First-principles data

Ir2CuAgAl4 in #21; HSE06; density of states within about 0.2 eV of the Fermi level: 0.053 states/eV per atom; shear modulus (Hill average): 104.7 GPa; Young's modulus (Hill average): 264.1 GPa; Poisson's ratio (Hill average): 0.261; longitudinal speed of sound in a polycrystal: 5.717 km/s; transverse speed of sound in a polycrystal: 3.253 km/s
Pt5NiSi3 in Amm2; MS-B86bl; density of states within about 0.2 eV of the Fermi level: 0.218 states/eV per atom
TiPtGe in #189; LDA; density of states within about 0.2 eV of the Fermi level: 0.581 states/eV per atom
LaCdGa2Al in I-4m2; BEEF-vdW; density of states within about 0.2 eV of the Fermi level: 0.516 states/eV per atom